Simulation summary

At the r²SCAN level, an O atom (bonded to 1 In and 2 Zn; 2.79 Å from the defect) at an O vacancy (charge 0; the missing O was bonded to 2 In and 2 Zn; nearest metals In at 1.5 Å, In at 2.0 Å, Zn at 2.5 Å, Zn at 2.9 Å and Zn at 3.0 Å) in amorphous In-Zn oxide (In:Zn = 1:3) (remark: not checked against measurements; a learned potential made the glass; includes a lasting rearrangement of the glass; with the core hole its sign may differ) shows an initial-state O 1s binding-energy shift (relative to its element's mean in the defect-free film) of -0.42 eV and an initial-state O 1s binding-energy shift (relative to the same atom without the defect) of -0.18 eV.
At the r²SCAN level, an O atom (bonded to 2 Ga and 1 Zn; 3.61 Å from the defect) at interstitial H (charge +1; as a hydroxyl; nearest metals Ga at 2.3 Å, Zn at 2.4 Å, Zn at 2.5 Å, Ga at 2.7 Å and Ga at 2.8 Å) in non-crystalline Ga-Zn oxide of metal composition Ga:Zn = 1:1 (remark: not checked against measurements; a learned potential made the glass; without the cell's charged background, about 0.2 eV higher per unit of positive charge; with the core hole its sign may differ) shows an initial-state O 1s binding-energy shift (relative to its element's mean in the defect-free film) of -0.12 eV and an initial-state O 1s binding-energy shift (relative to the same atom without the defect) of 0.20 eV.
At the r²SCAN level, an O atom (bonded to 3 Ga; 3.05 Å from the defect) at an O vacancy (charge 0; the missing O was bonded to 2 Ga; nearest metals Ga at 1.4 Å, Ga at 1.6 Å, Ga at 2.7 Å, Ga at 3.6 Å and Ga at 3.6 Å) in amorphous Ga2O3 (remark: not checked against measurements; a learned potential made the glass; with the core hole its sign may differ) shows an initial-state O 1s binding-energy shift (relative to its element's mean in the defect-free film) of 0.17 eV and an initial-state O 1s binding-energy shift (relative to the same atom without the defect) of -0.12 eV.
At the r²SCAN level, an O atom (bonded to 2 In and 2 Ga; 3.89 Å from the defect) at interstitial H (charge -1; as H on metal; nearest metals In at 1.9 Å, In at 2.0 Å, Ga at 3.2 Å, Ga at 3.2 Å and In at 3.5 Å) in non-crystalline In-Ga oxide of metal composition In:Ga = 1:2 (remark: not checked against measurements; a learned potential made the glass; usually not the lowest form at this charge; includes a lasting rearrangement of the glass; without the cell's charged background, about 0.2 eV higher per unit of positive charge; with the core hole its sign may differ) shows an initial-state O 1s binding-energy shift (relative to its element's mean in the defect-free film) of 0.31 eV and an initial-state O 1s binding-energy shift (relative to the same atom without the defect) of -0.03 eV.
According to r²SCAN, an O atom (bonded to 2 Ga and 1 Zn; 3.57 Å from the defect) at interstitial H (charge -1; as a hydroxyl; nearest metals Ga at 2.3 Å, Ga at 2.4 Å, Ga at 2.4 Å, Zn at 2.7 Å and Ga at 3.1 Å) in non-crystalline Ga-Zn oxide of metal composition Ga:Zn = 5:1 (remark: not checked against measurements; a learned potential made the glass; metals trap two of the electrons; includes a lasting rearrangement of the glass; without the cell's charged background, about 0.2 eV higher per unit of positive charge; with the core hole its sign may differ) has an initial-state O 1s binding-energy shift (relative to its element's mean in the defect-free film) of 0.01 eV and an initial-state O 1s binding-energy shift (relative to the same atom without the defect) of 0.07 eV.
At the r²SCAN level, an O atom (bonded to 3 In; 3.89 Å from the defect) at an O vacancy with one H 3.2 Å away (charge -1; as H on metal; the missing O was bonded to 1 In, 1 Ga and 2 Zn; the metals nearest to the vacant site are Ga at 1.5 Å, In at 1.9 Å, Zn at 2.2 Å, In at 3.0 Å and In at 3.6 Å) in amorphous In-Ga-Zn oxide (In:Ga:Zn = 2:1:2) (remark: not checked against measurements; a learned potential made the glass; metals trap two of the electrons, and in HSE06 such forms are almost never as stable as charge +1; without the cell's charged background, about 0.2 eV higher per unit of positive charge; with the core hole its sign may differ) shows an initial-state O 1s binding-energy shift (relative to its element's mean in the defect-free film) of -0.48 eV and an initial-state O 1s binding-energy shift (relative to the same atom without the defect) of -0.17 eV.
At the r²SCAN level, an O atom (bonded to 3 In; to 3 In and 1 Zn without the defect; 3.71 Å from the defect) at an O vacancy holding one H (charge +1; as H on metal; the missing O was bonded to 1 In and 2 Zn; nearest metals Zn at 1.8 Å, Zn at 1.9 Å, In at 2.0 Å, In at 3.2 Å and In at 3.7 Å) in non-crystalline In-Zn oxide of metal composition In:Zn = 5:1 (remark: not checked against measurements; a learned potential made the glass; without the cell's charged background, about 0.2 eV higher per unit of positive charge; with the core hole its sign may differ) shows an initial-state O 1s binding-energy shift (relative to its element's mean in the defect-free film) of 0.05 eV and an initial-state O 1s binding-energy shift (relative to the same atom without the defect) of -0.32 eV.
According to r²SCAN, an O atom (bonded to 4 Zn; 3.66 Å from the defect) at an O vacancy holding one H (charge +1; as H on metal; the missing O was bonded to 4 Zn; nearest metals Zn at 1.8 Å, Zn at 1.8 Å, Zn at 2.0 Å, Zn at 2.4 Å and Zn at 3.1 Å) in non-crystalline In-Zn oxide of metal composition In:Zn = 1:2 (remark: not checked against measurements; a learned potential made the glass; without the cell's charged background, about 0.2 eV higher per unit of positive charge; with the core hole its sign may differ) has an initial-state O 1s binding-energy shift (relative to its element's mean in the defect-free film) of 0.19 eV and an initial-state O 1s binding-energy shift (relative to the same atom without the defect) of 0.07 eV.
At the r²SCAN level, an O atom (bonded to 1 In, 1 Ga and 2 Zn; 1.74 Å from the defect) at an O vacancy (charge 0; the missing O was bonded to 1 Ga and 3 Zn; nearest metals Zn at 1.7 Å, Zn at 1.7 Å, Zn at 1.9 Å, Ga at 2.1 Å and Ga at 3.3 Å) in a-In–Ga–Zn–O with cation ratio In:Ga:Zn = 1:3:6 (remark: not checked against measurements; a learned potential made the glass; with the core hole its sign may differ) shows an initial-state O 1s binding-energy shift (relative to its element's mean in the defect-free film) of -0.32 eV and an initial-state O 1s binding-energy shift (relative to the same atom without the defect) of 0.26 eV.
At the r²SCAN level, an O atom (bonded to 4 In; 3.16 Å from the defect) at an O vacancy holding one H (charge +1; as H on metal; the missing O was bonded to 3 In; nearest metals In at 2.0 Å, In at 2.3 Å, In at 2.4 Å, In at 3.1 Å and In at 3.2 Å) in non-crystalline In-Zn oxide of metal composition In:Zn = 2:1 (remark: not checked against measurements; a learned potential made the glass; the structure isn't a minimum in HSE06; without the cell's charged background, about 0.2 eV higher per unit of positive charge; with the core hole its sign may differ) shows an initial-state O 1s binding-energy shift (relative to its element's mean in the defect-free film) of 0.49 eV and an initial-state O 1s binding-energy shift (relative to the same atom without the defect) of 0.07 eV.
At the r²SCAN level, an O atom (bonded to 1 In and 2 Ga; to 2 In and 2 Ga without the defect; 2.92 Å from the defect) at an O vacancy (charge +2; the missing O was bonded to 2 Ga and 1 Zn; nearest metals Ga at 1.8 Å, Zn at 1.9 Å, Ga at 2.7 Å, Ga at 2.7 Å and Ga at 3.4 Å) in a-In–Ga–Zn–O with cation ratio In:Ga:Zn = 2:1:1 (remark: not checked against measurements; a learned potential made the glass; without the cell's charged background, about 0.2 eV higher per unit of positive charge; with the core hole its sign may differ) shows an initial-state O 1s binding-energy shift (relative to its element's mean in the defect-free film) of 0.84 eV and an initial-state O 1s binding-energy shift (relative to the same atom without the defect) of -0.06 eV.
At the r²SCAN level, an O atom (bonded to 3 In and 1 Ga; 3.96 Å from the defect) at an O vacancy (charge +2; the missing O was bonded to 3 In and 1 Zn; nearest metals In at 2.3 Å, In at 2.3 Å, Zn at 2.5 Å, In at 2.5 Å and Ga at 3.4 Å) in a-In–Ga–Zn–O with cation ratio In:Ga:Zn = 3:2:1 (remark: not checked against measurements; a learned potential made the glass; includes a lasting rearrangement of the glass; without the cell's charged background, about 0.2 eV higher per unit of positive charge; with the core hole its sign may differ) shows an initial-state O 1s binding-energy shift (relative to its element's mean in the defect-free film) of 0.52 eV and an initial-state O 1s binding-energy shift (relative to the same atom without the defect) of 0.21 eV.
According to r²SCAN, an O atom (bonded to 2 In and 3 Zn; 3.03 Å from the defect) at interstitial H (charge -1; as H on metal; nearest metals In at 1.8 Å, Zn at 2.7 Å, In at 2.8 Å, Zn at 2.9 Å and Zn at 2.9 Å) in amorphous In-Zn oxide (In:Zn = 1:5) (remark: not checked against measurements; a learned potential made the glass; usually not the lowest form at this charge; includes a lasting rearrangement of the glass; without the cell's charged background, about 0.2 eV higher per unit of positive charge; with the core hole its sign may differ) has an initial-state O 1s binding-energy shift (relative to its element's mean in the defect-free film) of -0.11 eV and an initial-state O 1s binding-energy shift (relative to the same atom without the defect) of -0.14 eV.
According to r²SCAN, an O atom (bonded to 2 Ga and 2 Zn; 3.58 Å from the defect) at interstitial H (charge +1; as a hydroxyl; nearest metals Ga at 2.4 Å, Ga at 2.4 Å, Zn at 2.6 Å, Zn at 2.7 Å and In at 2.8 Å) in a-In–Ga–Zn–O with cation ratio In:Ga:Zn = 1:2:1 (remark: not checked against measurements; a learned potential made the glass; without the cell's charged background, about 0.2 eV higher per unit of positive charge; with the core hole its sign may differ) has an initial-state O 1s binding-energy shift (relative to its element's mean in the defect-free film) of 0.12 eV and an initial-state O 1s binding-energy shift (relative to the same atom without the defect) of -0.03 eV.
At the r²SCAN level, an O atom (bonded to 1 In and 3 Zn; 2.48 Å from the defect) at an O vacancy holding one H (charge -1; as H on metal; the missing O was bonded to 2 In and 2 Zn; nearest metals In at 1.7 Å, Zn at 1.9 Å, In at 2.1 Å, Zn at 2.4 Å and Ga at 3.4 Å) in InGaZnO4 quenched into the amorphous state at 3 K ps⁻¹ (remark: not checked against measurements; a learned potential made the glass; it may ionize in a larger cell; metals trap two of the electrons, and in HSE06 such forms are almost never as stable as charge +1; without the cell's charged background, about 0.2 eV higher per unit of positive charge; with the core hole its sign may differ) shows an initial-state O 1s binding-energy shift (relative to its element's mean in the defect-free film) of -0.03 eV and an initial-state O 1s binding-energy shift (relative to the same atom without the defect) of 0.30 eV.
At the r²SCAN level, an O atom (bonded to 1 In and 3 Zn; 3.03 Å from the defect) at an O vacancy holding two H (charge 0; as two H on metals; the missing O was bonded to 4 Zn; nearest metals Zn at 1.9 Å, Zn at 1.9 Å, Zn at 1.9 Å, Zn at 2.2 Å and Ga at 3.5 Å) in a-In–Ga–Zn–O with cation ratio In:Ga:Zn = 5:1:6 (remark: not checked against measurements; a learned potential made the glass; with the core hole its sign may differ) shows an initial-state O 1s binding-energy shift (relative to its element's mean in the defect-free film) of 0.10 eV and an initial-state O 1s binding-energy shift (relative to the same atom without the defect) of -0.11 eV.
At the r²SCAN level, an O atom (neighbours Ga at 1.89 Å (which has 4 O), Zn at 2.00 Å (4 O), Zn at 2.04 Å (3 O), Zn at 2.11 Å (5 O); 2.8 Å from the defect) at an O vacancy (charge +2; the missing O was bonded to 1 Ga and 3 Zn; nearest metals Zn at 2.1 Å, Zn at 2.3 Å, Zn at 2.5 Å, Ga at 3.1 Å and Zn at 3.3 Å) in non-crystalline Ga-Zn oxide of metal composition Ga:Zn = 1:2 (remark: not checked against measurements; a learned potential made the glass; includes a lasting rearrangement of the glass; without the cell's charged background, about 0.2 eV higher per unit of positive charge; with the core hole its sign may differ) shows an initial-state O 1s binding-energy shift (relative to its element's mean in the defect-free film) of 0.41 eV and an initial-state O 1s binding-energy shift (relative to the same atom without the defect) of 0.71 eV.
At the r²SCAN level, an O atom (bonded to 1 In and 2 Ga; 3.99 Å from the defect) at an O vacancy holding one H (charge -1; as H on metal; the missing O was bonded to 1 In and 2 Ga; nearest metals Ga at 1.8 Å, In at 2.1 Å, Ga at 2.1 Å, Ga at 3.4 Å and Ga at 3.6 Å) in non-crystalline In-Ga oxide of metal composition In:Ga = 1:5 (remark: not checked against measurements; a learned potential made the glass; metals trap two of the electrons, and in HSE06 such forms are almost never as stable as charge +1; without the cell's charged background, about 0.2 eV higher per unit of positive charge; with the core hole its sign may differ) shows an initial-state O 1s binding-energy shift (relative to its element's mean in the defect-free film) of 0.20 eV and an initial-state O 1s binding-energy shift (relative to the same atom without the defect) of -0.10 eV.
At the r²SCAN level, an O atom (bonded to 1 In, 1 Ga and 1 Zn; 3.40 Å from the defect) at an O vacancy (charge 0; the missing O was bonded to 4 In; nearest metals In at 2.0 Å, In at 2.1 Å, In at 2.5 Å, In at 2.7 Å and Ga at 3.4 Å) in amorphous In-Ga-Zn oxide (In:Ga:Zn = 4:1:1) (remark: not checked against measurements; a learned potential made the glass; with the core hole its sign may differ) shows an initial-state O 1s binding-energy shift (relative to its element's mean in the defect-free film) of -0.27 eV and an initial-state O 1s binding-energy shift (relative to the same atom without the defect) of -0.11 eV.
At the r²SCAN level, an O atom (bonded to 2 Ga and 1 Zn; 3.66 Å from the defect) at interstitial H (charge -1; as H on metal; nearest metals Zn at 1.6 Å, Zn at 1.7 Å, Zn at 2.8 Å, Ga at 3.0 Å and Zn at 3.1 Å) in non-crystalline Ga-Zn oxide of metal composition Ga:Zn = 2:1 (remark: not checked against measurements; a learned potential made the glass; usually not the lowest form at this charge; without the cell's charged background, about 0.2 eV higher per unit of positive charge; with the core hole its sign may differ) shows an initial-state O 1s binding-energy shift (relative to its element's mean in the defect-free film) of 0.20 eV and an initial-state O 1s binding-energy shift (relative to the same atom without the defect) of 0.07 eV.
At the r²SCAN level, an O atom (neighbours Ga at 1.85 Å (which has 4 O), In at 2.08 Å (6 O), In at 2.14 Å (5 O), In at 2.59 Å (5 O)) in a-In–Ga–Zn–O with cation ratio In:Ga:Zn = 3:1:1 (defect-free quenched configuration #8) (remark: not checked against measurements; a learned potential made the glass) shows an initial-state O 1s binding-energy shift (relative to its element's mean in the defect-free film) of 0.52 eV.
At the r²SCAN level, an O atom (bonded to 1 In, 1 Ga and 2 Zn; 2.88 Å from the defect) at interstitial H (charge -1; as a hydroxyl; nearest metals Zn at 2.3 Å, Zn at 2.4 Å, Zn at 2.5 Å, Zn at 2.6 Å and In at 2.8 Å) in amorphous In-Ga-Zn oxide (In:Ga:Zn = 2:1:3) (remark: not checked against measurements; a learned potential made the glass; metals trap two of the electrons, and in HSE06 such forms are almost never as stable as charge +1; includes a lasting rearrangement of the glass; without the cell's charged background, about 0.2 eV higher per unit of positive charge; with the core hole its sign may differ) shows an initial-state O 1s binding-energy shift (relative to its element's mean in the defect-free film) of 0.49 eV and an initial-state O 1s binding-energy shift (relative to the same atom without the defect) of 0.28 eV.
At the r²SCAN level, an O atom (bonded to 3 In and 1 Zn; 3.05 Å from the defect) at an O vacancy holding one H (charge +1; as H on metal; the missing O was bonded to 2 In and 2 Zn; nearest metals Zn at 1.9 Å, In at 2.1 Å, Zn at 2.6 Å, In at 3.0 Å and In at 3.6 Å) in non-crystalline In-Zn oxide of metal composition In:Zn = 1:1 (remark: not checked against measurements; a learned potential made the glass; without the cell's charged background, about 0.2 eV higher per unit of positive charge; with the core hole its sign may differ) shows an initial-state O 1s binding-energy shift (relative to its element's mean in the defect-free film) of 0.19 eV and an initial-state O 1s binding-energy shift (relative to the same atom without the defect) of -0.15 eV.
At the r²SCAN level, an O atom (bonded to 3 In; 4.00 Å from the defect) at an O vacancy with one H 3.3 Å away (charge -1; as H on metal; the missing O was bonded to 2 Ga and 1 Zn; the metals nearest to the vacant site are Ga at 1.6 Å, In at 2.0 Å, Ga at 2.2 Å, Zn at 3.3 Å and In at 3.7 Å) in a-In–Ga–Zn–O with cation ratio In:Ga:Zn = 10:1:1 (remark: not checked against measurements; a learned potential made the glass; it may ionize in a larger cell; metals trap two of the electrons, and in HSE06 such forms are almost never as stable as charge +1; includes a lasting rearrangement of the glass; without the cell's charged background, about 0.2 eV higher per unit of positive charge; with the core hole its sign may differ) shows an initial-state O 1s binding-energy shift (relative to its element's mean in the defect-free film) of -0.25 eV and an initial-state O 1s binding-energy shift (relative to the same atom without the defect) of 0.02 eV.
According to r²SCAN, an O atom (bonded to 3 In and 1 Ga; to 3 In without the defect; 2.63 Å from the defect) at interstitial H (charge -1; as H on metal; nearest metals In at 1.8 Å, In at 2.0 Å, Ga at 2.7 Å, In at 3.5 Å and In at 3.6 Å) in non-crystalline In-Ga oxide of metal composition In:Ga = 2:1 (remark: not checked against measurements; a learned potential made the glass; usually not the lowest form at this charge; includes a lasting rearrangement of the glass; without the cell's charged background, about 0.2 eV higher per unit of positive charge; with the core hole its sign may differ) has an initial-state O 1s binding-energy shift (relative to its element's mean in the defect-free film) of -0.11 eV and an initial-state O 1s binding-energy shift (relative to the same atom without the defect) of -0.24 eV.
According to r²SCAN, an O atom (bonded to 3 Ga; 2.93 Å from the defect) at an O vacancy holding one H (charge +1; as H on metal; the missing O was bonded to 1 In, 2 Ga and 1 Zn; nearest metals Ga at 1.8 Å, In at 2.3 Å, Ga at 2.8 Å, Zn at 2.9 Å and Zn at 3.2 Å) in a-In–Ga–Zn–O with cation ratio In:Ga:Zn = 1:4:1 (remark: not checked against measurements; a learned potential made the glass; without the cell's charged background, about 0.2 eV higher per unit of positive charge; with the core hole its sign may differ) has an initial-state O 1s binding-energy shift (relative to its element's mean in the defect-free film) of 0.56 eV and an initial-state O 1s binding-energy shift (relative to the same atom without the defect) of 0.22 eV.
According to r²SCAN, an O atom (bonded to 1 In, 1 Ga and 2 Zn; 3.81 Å from the defect) at an O vacancy (charge 0; the missing O was bonded to 1 In and 2 Ga; nearest metals In at 1.3 Å, Ga at 1.8 Å, Ga at 2.4 Å, In at 3.3 Å and Zn at 3.5 Å) in amorphous In-Ga-Zn oxide (In:Ga:Zn = 2:3:1) (remark: not checked against measurements; a learned potential made the glass; with the core hole its sign may differ) has an initial-state O 1s binding-energy shift (relative to its element's mean in the defect-free film) of 0.42 eV and an initial-state O 1s binding-energy shift (relative to the same atom without the defect) of 0.01 eV.
According to r²SCAN, an O atom (bonded to 2 In and 2 Ga; 3.05 Å from the defect) at an O vacancy (charge 0; the missing O was bonded to 3 Ga; nearest metals Ga at 1.5 Å, Ga at 1.6 Å, Ga at 2.4 Å, In at 3.4 Å and Ga at 3.4 Å) in non-crystalline In-Ga oxide of metal composition In:Ga = 1:1 (remark: not checked against measurements; a learned potential made the glass; with the core hole its sign may differ) has an initial-state O 1s binding-energy shift (relative to its element's mean in the defect-free film) of 0.12 eV and an initial-state O 1s binding-energy shift (relative to the same atom without the defect) of -0.07 eV.
At the r²SCAN level, an O atom (bonded to 1 In, 1 Ga and 1 Zn; 3.04 Å from the defect) at interstitial H (charge -1; as H on metal; nearest metals Zn at 1.7 Å, In at 2.0 Å, In at 2.8 Å, Zn at 3.1 Å and Ga at 3.4 Å) in amorphous In-Ga-Zn oxide (In:Ga:Zn = 1:1:2) (remark: not checked against measurements; a learned potential made the glass; usually not the lowest form at this charge; without the cell's charged background, about 0.2 eV higher per unit of positive charge; with the core hole its sign may differ) shows an initial-state O 1s binding-energy shift (relative to its element's mean in the defect-free film) of -0.50 eV and an initial-state O 1s binding-energy shift (relative to the same atom without the defect) of -0.17 eV.
At the r²SCAN level, an O atom (bonded to 2 In and 1 Ga; 3.33 Å from the defect) at interstitial H (charge -1; as H on metal; nearest metals Ga at 1.7 Å, In at 2.3 Å, Ga at 2.9 Å, Ga at 3.2 Å and In at 3.3 Å) in non-crystalline In-Ga oxide of metal composition In:Ga = 3:1 (remark: not checked against measurements; a learned potential made the glass; usually not the lowest form at this charge; without the cell's charged background, about 0.2 eV higher per unit of positive charge; with the core hole its sign may differ) shows an initial-state O 1s binding-energy shift (relative to its element's mean in the defect-free film) of -0.65 eV and an initial-state O 1s binding-energy shift (relative to the same atom without the defect) of -0.13 eV.